First-principles data

WC predicts that AuCu₂ [I4/mmm] has an electronic DOS in a window of about ±0.2 eV centered on the Fermi energy of 0.302 states/eV per atom and a Fermi-surface average of v_F of 10.23 10⁵ m/s.
hybrid DFT (HSE06) gives the (100) facet of HfPd₂Cu [I4/mmm] (thickness t = 7.9 Å) an electronic DOS in a window of about ±0.2 eV centered on the Fermi energy of 0.614 states/eV per atom.
BLYP predicts that the (001) facet of Hf₂NiC [Cmcm] (thickness t = 6.7 Å) has an electronic DOS in a window of about ±0.2 eV centered on the Fermi energy of 0.545 states/eV per atom.
r²SCAN+SOC predicts that the (112̄0) facet of Y₂InP [R3̄m] (thickness t = 7.7 Å) has an electronic DOS in a window of about ±0.2 eV centered on the Fermi energy of 0.596 states/eV per atom.